Simulation summary

When TeOF2 (P1) is calculated with HSE06+D3(BJ), the lowest optical phonon at the zone centre (negative if imaginary) is 126.0 cm⁻¹.